Computed values

With LDA, we obtain for MgZn5STe3Se2 in Pm (remark: doubtful: it includes the strain energy of another functional's geometry) an E_mix (ref. MgZn5SSe5 and MgZn5STe5, both Pm) of 18.96 meV per atom.